compound	space group	system	functional	remark	workfunction [eV]
MgRuIn$_{2}$(010) surface	#63	10.5 Å film	HSE12s	-	3.11
CoGe (cobalt monogermanide)	#62	(100) surface plane, 5.4 Å film	GGA-PBEsol	-	4.81
LaNiAl$_{4}$Ge$_{2}$(10$\bar{1}$0) surface	#166	3.6 Å film	GGA-PBEsol	-	4.29
Ir$_{2}$Pt(001) surface	#63	9.6 Å film	DFT-LDA	-	5.96
WGe$_{2}$ (tungsten digermanide)	-	thin (101)-oriented layer, about 12 Å thick, with As for the outermost Ge	HSE	-	4.83
In4S3Se3	Pm	sheet, 2 layers	r²SCAN+D3(BJ)	doubtful	4.42
CuP$_{4}$(010) surface	#14	4.8 Å film	r²SCAN+D3(BJ)-ATM	-	5.02
Mg$_{3}$Ir$_{2}$PdIn$_{3}$	-	thin (10$\bar{1}$0)-oriented layer, about 13 Å thick (on the ordered crystal's own axes), with Al for the outermost In	r²SCAN	-	4.02
Ta$_{3}$TiC$_{4}$(11$\bar{2}$0) surface	#166	7.8 Å film	GGA-PBEsol	-	4.00
TiMo$_{3}$(010) surface	#65	4.5 Å film	HSE	-	4.61
VSe$_{2}$H	-	neutral vacancy on the vanadium sublattice in a sheet, 48-atom cell	DFT-LDA	doubtful	5.63
Cr$_{3}$N(11$\bar{2}$0) surface	#182	4.6 Å film	HSE12s	-	4.20
In$_{8}$Sn(001) surface	#139	5.0 Å film	GGA-PBEsol	doubtful	4.28
Hf2GaN	P63/mmc	(10-10) surface, 13.8 Å film	r²SCAN+SOC	-	4.00
WRu$_{2}$Zn(110) surface	#225	6.4 Å film	r²SCAN+SOC	-	4.81
Nb$_{2}$Ni(100) surface	#140	12.3 Å film	HSE	-	3.55
Zr$_{3}$C$_{2}$O(010) surface	#12	14.7 Å film	GGA-PBEsol	-	2.78
BaNbRhAs$_{2}$(100) surface	#119	6.1 Å film	WC	-	3.16
Zr$_{2}$NiZn$_{3}$	-	thin (10$\bar{1}$0)-oriented layer, about 9 Å thick (on the ordered crystal's own axes), with Hg for the outermost Zn	HSE	doubtful	3.76
Mg4AgCu	I422	(100) surface, 6.5 Å film	r²SCAN	-	3.33
La$_{3}$IrNi$_{2}$Zn$_{3}$	-	thin (10$\bar{1}$0)-oriented layer, about 12 Å thick (on the ordered crystal's own axes), with Ce for the outermost La	r²SCAN	doubtful	2.85
ZrAuIn	P-62m	(10-10) surface, 12.4 Å film	GGA-PBEsol	-	4.04
SrSc$_{4}$Zn$_{5}$(110) surface	#123	4.8 Å film	r²SCAN	-	3.45
Pd4Al	P213	(001) surface, 6.6 Å film	HSE	-	4.63